According to optPBE-vdW, MgScPtZn (space group F-43m) has a K0 of 96 GPa.
At the PBEsol level, CaMg2Sb2 (space group P-3m1) (at 4 GPa) shows a K0 of 59 GPa.
According to PBEsol, HfFe4Pd (space group F-43m) has a K0 of 196 GPa.
At the PET-OMat-S (machine-learned potential) level, LuScAsTe (space group R3m) shows a K0 of 71 GPa.